- In3Ga2Al2Sb7 in Cm, neutral In vacancy defect (site 2 of 3), periodic cell with 42 atoms: PBEsol (remark: doubtful: the moment doesn't fit the electron count, so bands are partly filled on this k-mesh) M_tot per cell 0.711 Bohr magnetons, largest atomic spin magnetic moment 0.073 Bohr magnetons